DFT results

La2Pd4Ge3Sb (space group P-4m2) by r2SCAN meta-GGA => imaginary part of the interband dielectric function at 0.5 eV 62, imaginary part of the interband dielectric function at 0.75 eV 39, imaginary part of the interband dielectric function at 1 eV 27, imaginary part of the interband dielectric function at 1.25 eV 20, imaginary part of the interband dielectric function at 1.5 eV 17, imaginary part of the interband dielectric function at 2 eV 12
V-Rh-Pt compound VRhPt14 (space group P4/mmm) by r2SCAN meta-GGA => average net Bader charge per V atom 1.45 e, average net Bader charge per Rh atom 0.30 e, average net Bader charge per Pt atom -0.12 e
W4MoCr5 (space group P4/mmm) by r2SCAN meta-GGA => average net Bader charge per W atom -0.25 e, average net Bader charge per Mo atom -0.13 e, average net Bader charge per Cr atom 0.23 e
sodium copper iron oxide Na4Cu3FeO8 (space group R-3m) by r2SCAN+U => enthalpy of formation -1.27 eV atom⁻¹